Calculated properties

Calculations on the complex formed by an oxygen vacancy and a fluorine atom occupying an oxygen lattice site in zircon-type HfSiO<sub>4</sub> (net charge +3 e) with r²SCAN yield an average Bader charge of 2 O atoms 1.7 Å from the defect center of -1.48 e, a Q_Si (Bader, single atom at r = 1.8 Å from the defect centre) of 3.17 e, a Q_Hf (Bader, single atom at r = 3.0 Å from the defect centre) of 2.78 e, a Q_O (Bader, single atom at r = 3.1 Å from the defect centre) of -1.60 e, a Q_Hf (Bader, single atom at r = 3.1 Å from the defect centre) of 2.74 e and a net Bader charge of one oxygen atom located 3.2 Å from the center of the defect, for the lower-valued of 2 kinds of site there of -1.60 e.